compound, system, functional, remark, result
reaction Ni(tmeda)Cl2* → NiCl2* + tmeda* on Al/Ni-terminated NiAl(110) precovered with 11.0 H per nm², "1.64 nm² cell, tmeda: tetramethylethylenediamine", harmonic transition-state theory on r²SCAN+rVV10//rev-vdW-DF2, "the same calculation in rev-vdW-DF2 missed its lab check on clean surfaces' barriers; only an estimate, as no saddle converged; may be too fast, as any rise to the separated fragments isn't counted; may be bound too weakly, as this method favours another spin", log10 k_f(200 °C) in s⁻¹ 5.7; log10 k_f(300 °C) in s⁻¹ 7.0; log10 k_f(400 °C) in s⁻¹ 7.9
CH3CH(CH2)CH3 transfer from adsorbed Al(CH3CH(CH2)CH3)(Cp) to the Al/Rh-terminated RhAl(110) surface leaving adsorbed Al(Cp), -, harmonic transition-state theory on rev-vdW-DF2, "this method missed its lab check on barriers; an adsorbate's ring lies on the surface, and has nearly left its metal", log10 k_f(200 °C) in s⁻¹ 2.8; log10 k_f(300 °C) in s⁻¹ 4.8; log10 k_f(400 °C) in s⁻¹ 6.2
the reaction CO* → C* + O* on Mo(110) precovered with 10.7 F per nm², 1.12 nm² cell, harmonic transition-state theory on rev-vdW-DF2, "this method missed its lab check on clean surfaces' barriers; the layer rearranges into a higher form than its reference, and a lower one may exist; the layer has a lower arrangement that the search missed", log10 k_f(200 °C) in s⁻¹ 0.5; log10 k_f(300 °C) in s⁻¹ 2.4; log10 k_f(400 °C) in s⁻¹ 3.8
reaction Co(tmeda)Cl2* → CoCl2* + tmeda* on Co/Si-terminated CoSi(100) precovered with 5.1 CH3 per nm², "1.56 nm² cell, tmeda: tetramethylethylenediamine", harmonic transition-state theory on optB88-vdW//rev-vdW-DF2, "the same calculation in rev-vdW-DF2 missed its lab check on clean surfaces' barriers; no saddle was found on the path; may be too fast, as any rise to the separated fragments isn't counted", "log10 k_f(200 °C) in s⁻¹ 10.7; log10 k_f(300 °C) in s⁻¹ 11.5; log10 k_f(400 °C) in s⁻¹ 12.0; log₁₀ of the reaction probability per gas-surface collision at 300 °C, without blocking by the layer 0.0"
reaction Rh(EtCp)(chd)* → Rh(cyclo[CH2CHCHCHCHCH])(EtCp)* + H* on Rh(211), "chd: 1,3-cyclohexadiene", harmonic transition-state theory on RPBE//rev-vdW-DF2, "an adsorbate's ring lies on the surface, and has nearly left its metal; further bonds break past the saddle", log10 k_f(200 °C) in s⁻¹ 8.0; log10 k_f(300 °C) in s⁻¹ 8.9; log10 k_f(400 °C) in s⁻¹ 9.6
the reaction SiBrN(CH3)2* → SiN(CH3)2* + Br* on Si/Ti-terminated C54-TiSi2(131) (axes a < b < c), -, harmonic transition-state theory on optB88-vdW//rev-vdW-DF2, the same calculation in rev-vdW-DF2 missed its lab check on barriers; a pose with a barely broken bond is lower; an earlier saddle may be higher, log10 k_f(200 °C) in s⁻¹ 11.6; log10 k_f(300 °C) in s⁻¹ 12.1; log10 k_f(400 °C) in s⁻¹ 12.4
decomposition of SiH2F* into SiH2* and F* over Ni/Si-terminated NiSi(010) (lattice constants ordered b < a < c), -, harmonic transition-state theory on r²SCAN+rVV10//rev-vdW-DF2, the same calculation in rev-vdW-DF2 missed its lab check on barriers; a bond is so stretched that an adsorbate may be little more than its pieces, log10 k_f(200 °C) in s⁻¹ 8.6; log10 k_f(300 °C) in s⁻¹ 9.3; log10 k_f(400 °C) in s⁻¹ 9.8
decomposition of chemisorbed or physisorbed SiHCl3 to surface-bound SiCl3 and H on Si/Ti-terminated Ti5Si3(0001), -, harmonic transition-state theory on optB88-vdW//rev-vdW-DF2, the same calculation in rev-vdW-DF2 missed its lab check on barriers; the program warned about an electronic state; it probably has a faster way to split, "log10 k_f(200 °C) in s⁻¹ 9.4; log10 k_f(300 °C) in s⁻¹ 10.0; log10 k_f(400 °C) in s⁻¹ 10.4; common logarithm of the rate constant of the back reaction in s⁻¹ per site, at 300 °C and unit coverages -2.0; log10 of the probability of reaction per surface impingement from the gas at 300 °C 0.0"